{"formula": "Y8Ge3TeSe4", "sg": "R-3m, #166", "case": "Br at the Se position (site 1 of 2), substituted fraction x = 1/8", "xc": "DFT-LDA", "density of states within about 0.4 eV of the Fermi level [states/eV per atom]": 0.300}